Relaxed structures from a DFT study of interstitial C at the C core of the Frank partial of vacancy type in SiC (P63mc)

They can include metastable forms and reference structures, such as a clean host or a free molecule. Learned potentials proposed many of the starting structures, and made any amorphous part.

The defect in the dipole's cell (C361Si360), relaxed in r2SCAN:
721
Lattice="15.9459 -19.0004 0.0069 16.0182 19.0004 0.1043 0 0 12.3107" pbc="T T T"
Si 21.259 -10.884 0.046
C 15.933 -9.074 0.033
Si 19.47 -8.435 0.049
C 14.196 -6.489 0.05
Si 10.658 -5.576 0.024
C 21.249 -8.996 0.053
C 19.48 -6.547 0.07
Si 15.982 -5.931 0.066
Si 21.234 -5.867 0.073
C 16.034 -4.061 0.099
C 21.254 -4.001 0.092
C 10.708 -3.711 0.069
Si 17.798 -3.439 0.105
Si 12.55 -3.337 0.097
C 17.882 -1.566 0.144
Si 21.364 -0.914 0.147
C 8.996 2.931 0.119
C 14.298 3.408 0.149
C 19.495 3.421 0.15
Si 10.739 3.767 0.14
Si 21.25 3.99 0.144
Si 16.036 4.056 0.143
C 10.692 5.618 0.107
Si 7.11 5.75 0.065
C 16.011 5.928 0.118
C 21.275 5.851 0.107
Si 12.459 6.379 0.111
Si 17.77 6.569 0.113
C 7.123 7.656 0.063
C 12.467 8.255 0.092
C 17.766 8.461 0.092
Si 10.657 8.681 0.083
Si 15.989 9.075 0.09
C 10.659 10.561 0.064
C 12.696 -1.51 0.166
Si 10.985 -0.869 0.204
Si 16.144 -0.936 0.151
C 10.987 0.917 0.246
C 16.135 0.929 0.181
Si 14.399 1.549 0.189
Si 19.545 1.551 0.214
C 21.28 0.915 0.299
Si 9.144 1.118 0.402
Si 6.186 0.185 1.337
C 25.258 0.46 1.346
C 4.387 -0.384 1.422
Si 0.769 0.32 1.444
C 16.77 -16.755 1.483
C 18.61 -14.201 1.53
C 13.228 -14.038 1.507
Si 15.027 -13.489 1.52
C 15.038 -11.57 1.547
C 9.728 -11.099 1.523
Si 13.282 -10.823 1.54
C 7.941 -8.389 1.511
Si 11.511 -8.148 1.544
C 6.151 -5.69 1.492
Si 7.96 -5.248 1.492
C 7.982 -3.357 1.459
C 2.595 -2.92 1.465
Si 4.413 -2.337 1.452
Si 24.231 -1.105 1.538
C 30.878 -0.309 1.549
Si 27.182 0.53 1.483
C 6.317 2.275 1.491
Si 2.65 2.875 1.487
Si 20.398 -13.513 1.556
C 20.396 -11.585 1.578
Si 18.603 -10.996 1.566
C 18.595 -9.096 1.582
C 13.263 -8.931 1.557
C 23.921 -8.748 1.601
Si 16.827 -8.458 1.578
Si 22.115 -8.306 1.596
C 16.844 -6.569 1.601
C 22.116 -6.439 1.609
C 11.518 -6.266 1.561
Si 18.61 -5.938 1.611
Si 13.339 -5.833 1.59
Si 23.863 -5.713 1.6
C 18.649 -4.065 1.637
C 13.399 -3.983 1.63
C 23.844 -3.893 1.597
Si 15.185 -3.419 1.642
Si 20.399 -3.406 1.638
Si 9.8 -3.02 1.607
Si 25.496 -2.98 1.592
C 29.101 -2.937 1.571
C 27.361 2.521 1.567
Si 29.182 3.026 1.582
Si 8.022 3.319 1.639
Si 23.877 3.801 1.578
C 8.017 5.227 1.621
C 23.931 5.647 1.592
Si 25.752 6.004 1.606
Si 9.773 6.1 1.64
Si 20.415 6.508 1.644
C 9.793 7.982 1.625
Si 7.977 8.374 1.605
C 15.121 8.42 1.633
C 20.415 8.389 1.626
Si 23.991 8.723 1.615
Si 13.327 8.94 1.628
Si 18.651 9.072 1.629
C 13.315 10.839 1.609
C 18.633 10.967 1.615
Si 11.507 11.296 1.602
Si 22.193 11.407 1.613
Si 16.849 11.627 1.609
C 11.491 13.211 1.59
C 16.825 13.546 1.591
Si 13.21 14.085 1.584
Si 18.619 14.159 1.588
Si 14.96 16.751 1.564
C 15.281 -1.554 1.684
C 20.497 -1.545 1.679
Si 13.553 -0.917 1.704
Si 18.74 -0.938 1.686
C 13.557 0.926 1.725
C 18.704 0.927 1.742
Si 16.967 1.562 1.717
C 11.678 3.32 1.685
C 16.9 3.438 1.684
C 22.093 3.36 1.687
Si 13.411 3.988 1.681
Si 18.645 4.055 1.684
C 13.371 5.84 1.654
C 18.641 5.931 1.656
Si 15.125 6.535 1.653
C 9.924 -1.181 1.761
Si 11.809 1.502 1.766
Si 22.172 1.515 1.876
C 8.74 -0.067 2.055
C 7.261 -0.553 2.661
Si 24.478 1.275 2.831
Si 7.165 -2.517 2.939
C 14.033 -16.693 3.014
Si 15.864 -16.099 3.026
Si 12.378 -13.298 3.05
C 8.83 -5.96 3.039
Si 5.302 -4.956 3.024
C 5.329 -3.013 2.995
C 1.681 -0.331 2.986
C 28.052 -0.272 3.046
Si 3.511 0.295 2.967
C 3.567 2.232 3.021
Si 5.388 2.907 3.04
C 15.907 -14.173 3.055
Si 17.706 -13.556 3.071
C 17.712 -11.637 3.098
C 12.38 -11.384 3.075
Si 15.938 -10.97 3.091
Si 21.259 -10.883 3.124
Si 10.634 -10.57 3.065
C 15.933 -9.075 3.11
C 21.249 -8.996 3.13
C 10.598 -8.679 3.076
Si 14.176 -8.367 3.102
Si 19.47 -8.435 3.127
Si 24.795 -8.043 3.141
Si 8.844 -7.855 3.052
C 14.196 -6.489 3.126
C 19.48 -6.548 3.147
C 24.796 -6.172 3.138
Si 15.982 -5.931 3.142
Si 10.657 -5.574 3.099
Si 26.517 -5.271 3.136
C 10.704 -3.708 3.141
Si 22.992 -3.318 3.134
C 26.49 -3.342 3.129
Si 28.152 -2.336 3.105
C 23.16 -1.422 3.108
Si 29.95 0.354 3.084
C 24.696 3.093 3.096
Si 26.541 3.325 3.116
C 5.374 4.872 3.087
C 26.598 5.247 3.141
Si 7.108 5.75 3.147
Si 23.074 6.33 3.143
C 7.121 7.657 3.144
C 10.659 10.561 3.143
Si 14.169 11.55 3.145
Si 19.531 11.581 3.149
C 14.138 13.49 3.127
C 19.517 13.5 3.131
Si 15.917 14.183 3.126
C 15.886 16.111 3.109
Si 17.705 16.743 3.105
Si 21.235 -5.867 3.15
C 16.034 -4.061 3.174
C 21.255 -4.001 3.169
Si 17.798 -3.439 3.181
Si 12.547 -3.337 3.171
C 17.88 -1.565 3.218
C 12.687 -1.511 3.241
Si 16.14 -0.935 3.222
Si 21.366 -0.914 3.223
C 16.129 0.93 3.25
C 8.984 2.865 3.195
C 14.298 3.409 3.222
C 19.496 3.422 3.227
Si 10.732 3.745 3.215
Si 21.251 3.991 3.221
Si 16.036 4.056 3.218
C 10.686 5.604 3.184
C 16.011 5.929 3.195
C 21.276 5.851 3.185
Si 12.456 6.374 3.188
Si 17.771 6.57 3.191
C 23.074 8.204 3.152
C 12.465 8.252 3.17
C 17.766 8.46 3.172
Si 10.656 8.68 3.161
Si 21.318 8.954 3.162
Si 15.989 9.076 3.169
C 21.298 10.842 3.154
C 15.968 10.978 3.151
Si 10.971 -0.872 3.276
C 11.04 0.917 3.337
Si 14.391 1.55 3.255
Si 19.549 1.551 3.289
C 21.284 0.915 3.375
Si 9.218 1.022 3.472
Si 6.35 0.236 4.338
C 25.257 0.461 4.424
C 7.994 -3.319 4.514
C 2.617 -2.904 4.54
Si 4.447 -2.307 4.522
C 4.481 -0.357 4.456
Si 0.768 0.322 4.527
C 16.771 -16.754 4.562
C 18.61 -14.2 4.607
C 13.228 -14.038 4.584
Si 15.026 -13.488 4.598
Si 20.399 -13.517 4.632
C 15.037 -11.57 4.624
C 9.728 -11.099 4.601
Si 18.603 -10.996 4.643
Si 13.282 -10.823 4.618
C 13.263 -8.931 4.634
C 7.941 -8.388 4.59
Si 11.511 -8.147 4.62
C 11.519 -6.265 4.637
C 6.16 -5.676 4.569
Si 7.966 -5.226 4.559
Si 24.231 -1.105 4.616
C 30.877 -0.308 4.63
Si 27.181 0.531 4.561
C 6.342 2.289 4.571
C 27.36 2.521 4.645
Si 2.653 2.878 4.564
Si 14.96 16.752 4.644
C 20.396 -11.587 4.654
C 18.595 -9.097 4.66
C 23.921 -8.748 4.679
Si 16.827 -8.458 4.655
Si 22.115 -8.306 4.674
C 16.845 -6.569 4.677
C 22.116 -6.438 4.687
Si 18.61 -5.938 4.688
Si 13.34 -5.833 4.666
Si 23.863 -5.713 4.678
C 18.651 -4.066 4.713
C 13.401 -3.984 4.704
C 23.843 -3.892 4.675
Si 15.187 -3.419 4.716
Si 20.4 -3.406 4.715
Si 9.816 -3.012 4.686
Si 25.496 -2.979 4.671
C 29.101 -2.936 4.65
Si 29.181 3.026 4.661
Si 8.034 3.308 4.71
Si 23.877 3.801 4.656
C 8.024 5.218 4.696
C 23.931 5.647 4.67
C 13.372 5.841 4.731
C 18.642 5.931 4.733
Si 25.752 6.004 4.684
Si 9.774 6.097 4.716
Si 15.126 6.536 4.73
Si 20.415 6.509 4.722
C 9.793 7.98 4.701
Si 7.978 8.374 4.683
C 15.121 8.421 4.711
C 20.415 8.39 4.705
Si 23.991 8.723 4.694
Si 13.327 8.94 4.706
Si 18.653 9.076 4.706
C 13.315 10.839 4.687
C 18.637 10.974 4.691
Si 11.507 11.296 4.68
Si 22.198 11.414 4.689
Si 16.853 11.632 4.686
C 11.491 13.211 4.668
C 16.834 13.553 4.668
Si 13.21 14.086 4.663
Si 18.631 14.172 4.666
C 15.286 -1.555 4.757
C 20.5 -1.545 4.754
Si 13.558 -0.916 4.774
Si 18.744 -0.938 4.758
C 13.58 0.927 4.803
C 18.708 0.927 4.814
Si 11.84 1.507 4.843
Si 16.974 1.563 4.785
C 11.684 3.322 4.761
C 16.902 3.439 4.759
C 22.092 3.36 4.765
Si 13.415 3.991 4.756
Si 18.646 4.056 4.76
C 9.952 -1.179 4.852
Si 22.171 1.515 4.955
C 8.77 -0.071 5.127
C 7.288 -0.554 5.716
Si 24.477 1.275 5.909
Si 7.181 -2.505 6.009
Si 3.564 0.306 6.026
C 14.032 -16.692 6.091
Si 15.864 -16.098 6.103
C 15.907 -14.172 6.133
Si 17.706 -13.555 6.148
Si 12.378 -13.297 6.127
Si 10.634 -10.569 6.143
Si 8.844 -7.847 6.128
C 8.831 -5.946 6.113
Si 5.309 -4.945 6.101
C 5.344 -3 6.07
C 1.711 -0.324 6.053
C 28.051 -0.271 6.124
C 3.581 2.239 6.095
Si 5.399 2.912 6.119
C 17.712 -11.636 6.175
C 12.38 -11.383 6.152
Si 15.938 -10.97 6.168
Si 21.259 -10.883 6.2
C 15.933 -9.075 6.187
C 21.249 -8.996 6.207
C 10.597 -8.678 6.153
Si 14.177 -8.368 6.179
Si 19.47 -8.435 6.204
Si 24.795 -8.042 6.218
C 14.198 -6.491 6.201
C 19.48 -6.547 6.225
C 24.796 -6.171 6.216
Si 15.984 -5.932 6.218
Si 21.234 -5.867 6.228
Si 10.662 -5.572 6.176
Si 26.517 -5.271 6.213
C 16.038 -4.063 6.247
C 21.254 -4.001 6.247
C 10.714 -3.707 6.218
Si 12.556 -3.338 6.247
Si 22.991 -3.318 6.212
C 26.49 -3.341 6.207
Si 28.152 -2.335 6.183
C 23.159 -1.422 6.186
Si 29.949 0.355 6.162
C 24.696 3.094 6.174
Si 26.54 3.325 6.194
C 5.377 4.875 6.163
C 26.598 5.248 6.219
Si 7.112 5.748 6.222
Si 23.073 6.331 6.221
C 7.123 7.654 6.22
C 23.074 8.205 6.231
C 12.466 8.253 6.248
C 17.767 8.463 6.248
Si 10.657 8.68 6.238
Si 21.319 8.957 6.24
Si 15.99 9.078 6.246
C 10.659 10.561 6.22
C 21.301 10.848 6.231
C 15.971 10.981 6.228
Si 14.171 11.551 6.222
Si 19.535 11.587 6.226
C 14.142 13.493 6.204
C 19.524 13.508 6.209
Si 15.923 14.187 6.203
C 15.896 16.117 6.185
Si 17.721 16.751 6.18
Si 17.802 -3.44 6.256
C 17.892 -1.567 6.29
C 12.709 -1.512 6.316
Si 16.157 -0.936 6.291
Si 21.364 -0.915 6.301
C 16.153 0.929 6.32
Si 14.426 1.553 6.32
C 8.995 2.865 6.272
C 14.305 3.412 6.296
C 19.495 3.421 6.305
Si 10.742 3.749 6.29
Si 21.25 3.99 6.3
Si 16.041 4.058 6.294
C 10.689 5.606 6.261
C 16.014 5.931 6.272
C 21.276 5.851 6.263
Si 12.459 6.375 6.266
Si 17.772 6.572 6.268
Si 10.999 -0.866 6.351
C 11.069 0.923 6.407
Si 19.545 1.55 6.367
C 21.28 0.915 6.454
Si 9.247 1.027 6.536
Si 6.364 0.243 7.425
C 4.497 -0.352 7.534
C 25.256 0.461 7.502
C 16.774 -16.752 7.636
C 6.164 -5.669 7.647
Si 7.97 -5.215 7.637
C 8.004 -3.305 7.595
C 2.625 -2.899 7.617
Si 4.458 -2.3 7.601
Si 0.782 0.324 7.598
Si 27.181 0.531 7.639
Si 2.655 2.879 7.638
C 18.611 -14.198 7.683
C 13.228 -14.037 7.662
Si 15.026 -13.488 7.675
Si 20.397 -13.51 7.705
C 15.038 -11.57 7.702
C 20.395 -11.582 7.73
C 9.728 -11.097 7.679
Si 18.602 -10.994 7.72
Si 13.283 -10.823 7.695
C 18.594 -9.095 7.737
C 13.264 -8.931 7.712
Si 16.827 -8.457 7.733
C 7.942 -8.383 7.666
Si 11.513 -8.15 7.697
C 11.522 -6.27 7.711
Si 13.343 -5.838 7.741
Si 25.495 -2.979 7.748
C 29.104 -2.935 7.726
Si 24.23 -1.105 7.694
C 30.884 -0.306 7.703
C 6.349 2.299 7.653
C 27.361 2.521 7.723
Si 29.181 3.026 7.738
Si 23.876 3.801 7.734
C 23.931 5.648 7.747
C 11.492 13.212 7.745
C 16.837 13.556 7.745
Si 13.212 14.087 7.739
Si 18.635 14.176 7.743
Si 14.965 16.754 7.719
C 23.921 -8.748 7.756
Si 22.115 -8.306 7.751
C 16.843 -6.568 7.756
C 22.115 -6.438 7.764
Si 18.609 -5.938 7.766
Si 23.863 -5.713 7.755
C 18.649 -4.065 7.792
C 13.41 -3.991 7.776
C 23.842 -3.892 7.752
Si 15.196 -3.422 7.791
Si 20.399 -3.406 7.794
Si 9.829 -3.01 7.761
C 15.318 -1.56 7.825
C 20.498 -1.545 7.834
Si 13.605 -0.917 7.832
Si 18.741 -0.939 7.839
Si 8.042 3.312 7.783
C 11.699 3.332 7.834
C 16.899 3.437 7.839
C 22.092 3.36 7.843
Si 13.426 3.997 7.832
Si 18.644 4.055 7.839
C 8.027 5.22 7.772
C 13.378 5.846 7.808
C 18.642 5.931 7.811
Si 25.752 6.005 7.761
Si 9.776 6.098 7.793
Si 15.13 6.538 7.807
Si 20.415 6.509 7.799
C 9.794 7.981 7.779
Si 7.978 8.375 7.759
C 15.122 8.423 7.788
C 20.415 8.391 7.781
Si 23.992 8.726 7.771
Si 13.328 8.941 7.783
Si 18.653 9.078 7.783
C 13.316 10.84 7.763
C 18.638 10.977 7.768
Si 11.507 11.297 7.757
Si 22.2 11.42 7.767
Si 16.855 11.634 7.763
C 9.984 -1.176 7.921
C 13.632 0.926 7.859
C 18.704 0.926 7.897
Si 11.913 1.522 7.882
Si 16.969 1.56 7.87
Si 22.169 1.514 8.033
C 8.805 -0.063 8.188
C 7.313 -0.533 8.811
Si 24.477 1.275 8.987
Si 7.187 -2.487 9.096
C 1.71 -0.324 9.127
Si 3.563 0.308 9.104
C 14.034 -16.692 9.168
Si 15.866 -16.098 9.18
C 15.908 -14.172 9.21
Si 17.707 -13.556 9.225
Si 12.378 -13.297 9.205
C 12.38 -11.383 9.23
Si 15.939 -10.97 9.246
Si 10.634 -10.568 9.221
C 10.598 -8.676 9.231
Si 8.844 -7.845 9.206
C 8.832 -5.943 9.192
Si 10.666 -5.58 9.248
Si 5.312 -4.94 9.18
C 5.349 -2.993 9.15
C 28.053 -0.271 9.2
Si 29.953 0.355 9.237
C 3.575 2.242 9.168
Si 5.382 2.933 9.191
C 5.373 4.889 9.235
C 17.713 -11.636 9.253
Si 21.259 -10.883 9.277
C 15.933 -9.074 9.265
C 21.248 -8.995 9.285
Si 14.176 -8.367 9.258
Si 19.47 -8.434 9.282
Si 24.795 -8.042 9.296
C 14.196 -6.489 9.282
C 19.479 -6.547 9.303
C 24.797 -6.171 9.293
Si 15.982 -5.931 9.298
Si 21.234 -5.867 9.306
Si 26.517 -5.271 9.29
C 16.035 -4.061 9.33
C 21.253 -4.001 9.325
C 10.726 -3.724 9.286
Si 17.8 -3.439 9.337
Si 12.572 -3.348 9.319
Si 22.991 -3.318 9.29
C 26.49 -3.341 9.284
Si 28.153 -2.335 9.259
C 23.158 -1.422 9.264
C 9.015 2.883 9.35
C 24.696 3.093 9.251
Si 26.541 3.325 9.271
C 26.598 5.248 9.296
C 10.695 5.612 9.339
Si 7.11 5.754 9.296
C 21.275 5.851 9.34
Si 23.073 6.331 9.298
Si 12.463 6.378 9.343
Si 17.771 6.57 9.346
C 7.122 7.659 9.295
C 23.074 8.205 9.307
C 12.467 8.254 9.326
C 17.766 8.461 9.324
Si 10.657 8.681 9.315
Si 21.319 8.957 9.316
Si 15.99 9.078 9.323
C 10.66 10.562 9.297
C 21.301 10.848 9.306
C 15.97 10.98 9.304
Si 14.17 11.552 9.299
Si 19.535 11.587 9.304
C 14.141 13.493 9.281
C 19.526 13.509 9.287
Si 15.922 14.188 9.28
C 15.896 16.117 9.261
Si 17.721 16.752 9.256
C 17.886 -1.567 9.375
C 12.783 -1.531 9.367
Si 11.111 -0.875 9.368
Si 16.149 -0.938 9.379
Si 21.363 -0.915 9.38
C 11.196 0.919 9.418
C 16.14 0.927 9.412
Si 14.406 1.548 9.416
Si 19.544 1.55 9.447
C 14.299 3.408 9.38
C 19.494 3.421 9.383
Si 10.759 3.761 9.368
Si 21.249 3.99 9.377
Si 16.037 4.055 9.375
C 16.012 5.928 9.35
C 21.279 0.915 9.532
Si 9.425 1.098 9.506
C 4.479 -0.348 10.617
Si 6.376 0.327 10.561
C 25.257 0.46 10.579
C 16.773 -16.754 10.714
C 13.229 -14.038 10.739
C 7.942 -8.386 10.743
C 6.16 -5.674 10.725
Si 7.966 -5.217 10.719
C 8.001 -3.292 10.691
C 2.616 -2.903 10.694
Si 4.448 -2.306 10.681
Si 0.776 0.322 10.672
Si 27.182 0.531 10.716
C 6.304 2.348 10.725
Si 2.655 2.876 10.717
C 18.611 -14.2 10.762
Si 15.027 -13.489 10.753
Si 20.399 -13.513 10.786
C 15.038 -11.57 10.78
C 20.396 -11.584 10.809
C 9.728 -11.097 10.756
Si 18.603 -10.995 10.798
Si 13.283 -10.823 10.773
C 18.595 -9.096 10.815
C 13.263 -8.931 10.79
C 23.921 -8.747 10.833
Si 16.827 -8.457 10.811
Si 22.115 -8.306 10.829
Si 11.512 -8.148 10.777
C 16.843 -6.568 10.835
C 22.115 -6.438 10.842
C 11.519 -6.266 10.794
Si 18.609 -5.938 10.845
Si 13.34 -5.834 10.824
Si 23.863 -5.713 10.833
C 23.843 -3.892 10.83
Si 9.846 -3.04 10.823
Si 25.496 -2.979 10.825
C 29.103 -2.936 10.803
Si 24.23 -1.105 10.771
C 30.882 -0.308 10.78
C 27.361 2.521 10.8
Si 29.182 3.026 10.815
Si 23.876 3.801 10.811
C 8.024 5.226 10.843
C 23.931 5.647 10.825
Si 25.752 6.004 10.839
Si 7.978 8.375 10.836
Si 23.992 8.724 10.847
C 13.316 10.84 10.841
C 18.635 10.97 10.842
Si 11.507 11.296 10.834
Si 22.199 11.415 10.844
Si 16.852 11.631 10.84
C 11.491 13.211 10.823
C 16.832 13.553 10.822
Si 13.211 14.086 10.816
Si 18.629 14.17 10.821
Si 14.963 16.753 10.795
C 18.649 -4.065 10.871
C 13.403 -3.985 10.866
Si 15.189 -3.42 10.876
Si 20.399 -3.406 10.872
C 15.296 -1.556 10.92
C 20.497 -1.545 10.913
C 10.123 -1.232 10.889
Si 13.572 -0.92 10.936
Si 18.739 -0.938 10.92
C 9.143 -0.122 10.899
Si 8.032 3.318 10.863
C 11.684 3.321 10.924
C 16.899 3.437 10.919
C 22.092 3.36 10.92
Si 13.417 3.989 10.916
Si 18.644 4.055 10.917
C 13.373 5.84 10.887
C 18.641 5.93 10.888
Si 9.775 6.101 10.87
Si 15.127 6.535 10.885
Si 20.414 6.508 10.876
C 9.793 7.983 10.855
C 15.121 8.421 10.865
C 20.415 8.389 10.858
Si 13.328 8.942 10.861
Si 18.652 9.074 10.859
C 13.585 0.923 10.973
C 18.703 0.926 10.976
Si 11.845 1.505 11.002
Si 16.967 1.56 10.953
Si 22.17 1.514 11.11
C 8.002 0.109 11.624
Si 24.478 1.275 12.065
C 14.033 -16.693 12.246
C 5.284 -3.07 12.234
Si 7.106 -2.603 12.227
C 6.957 -0.71 12.164
C 1.694 -0.33 12.207
Si 3.535 0.299 12.182
Si 15.865 -16.099 12.258
C 15.908 -14.173 12.288
Si 17.707 -13.557 12.303
Si 12.379 -13.297 12.283
C 17.713 -11.637 12.331
C 12.38 -11.384 12.308
Si 15.939 -10.97 12.324
Si 10.634 -10.569 12.298
C 10.597 -8.678 12.309
Si 14.176 -8.367 12.336
Si 8.843 -7.851 12.283
C 8.828 -5.951 12.27
Si 5.278 -4.98 12.258
Si 28.152 -2.336 12.337
C 23.159 -1.422 12.342
C 28.053 -0.271 12.278
Si 29.951 0.354 12.315
C 3.568 2.235 12.253
Si 5.379 2.923 12.275
C 24.696 3.093 12.329
Si 26.541 3.325 12.349
C 5.373 4.882 12.323
C 15.889 16.112 12.338
Si 17.71 16.744 12.333
Si 24.795 -8.042 12.374
C 24.797 -6.172 12.371
Si 26.517 -5.271 12.368
Si 22.992 -3.318 12.368
C 26.49 -3.342 12.362
C 26.598 5.248 12.374
Si 23.073 6.33 12.375
C 23.074 8.204 12.384
Si 21.318 8.954 12.393
C 21.297 10.843 12.383
C 15.969 10.978 12.382
Si 14.169 11.55 12.377
Si 19.524 11.573 12.381
C 14.139 13.49 12.359
C 19.501 13.481 12.364
Si 15.919 14.183 12.357
